DFT results

Formula, System, Method, Remark, Thermodynamic charge transition level ε(+1/0) referenced to the Al0.25Ga0.75N valence band maximum [eV], Thermodynamic charge transition level ε(0/-1) referenced to the Al0.25Ga0.75N valence band maximum [eV]
Al vacancy in the near-interface region of SiO2 on polar-face Al0.25Ga0.75N, "d = 1.4 Å from interface 2 into Al0.25Ga0.75N, (000-1) N-face of Al0.25Ga0.75N abutting SiO2, NN: 4 N", TASK, one site in one model; the defect moves or rebonds away from this site; includes a wider rearrangement of the stack; the same calculation in HSE06 missed its lab check, 1.71, 0.57